Computed values

crystal & system & method & distance from the O solute to the nearest Rh atom [Å] & Bader charge of solute O [e] & O solute Voronoi volume [Å^3] \\
\hline
O solute atom in the Σ7 (321)/[$\bar{1}$11] symmetric tilt GB in face-centred cubic Rh & most stable site, one solute atom per 0.81 nm² & r2SCAN & 2.03 & -0.90 & 10.4 \\